Calculated properties

| Compound | Symmetry | Functional | Theoretical least direct gap [eV] | Theoretical band gap with spin-orbit coupling [eV] |
|---|---|---|---|---|
| AgHg2PO4 | Pbam | HSE06 hybrid DFT | 2.35 | 2.37 |